La₃GaO (space group Pm-3m)
functional: r²SCAN
mean atomic volume: 25 Å³/atom

KPH₂Se₂ (space group C2/c)
functional: r2SCAN+rVV10
rigidity modulus: 4 GPa
Young's modulus E: 10 GPa